DFT results

bare Mo(110) versus methylated amorphous SiO2 (a model of SiOCH), with 2.8 Si-CH3 and 1.4 OH per nm², initial uptake of MoCl5 after the inhibitor aniline (100 Pa; a full layer wherever it stays), precursor at 10 Pa
functional: transition-state theory on optB88-vdW//r2SCAN+rVV10 (no better than guessing on published processes)
remark: r2SCAN+rVV10 missed its lab check on sticking probabilities; first steps on ideal surfaces, not a film's selectivity; one patch of a glass that a learned potential made; the limits are for a further step that takes 1 s or no time; the slab may have a lower form; this approach missed its lab check on selectivity; uptake on SiOCH is rough
lower estimate of log10 of the relative uptake rate, Mo(110) vs. SiOCH, at T = 400 °C: 1.5
upper limit of the log10 uptake-rate ratio Mo(110)/SiOCH at 400 °C: 2.9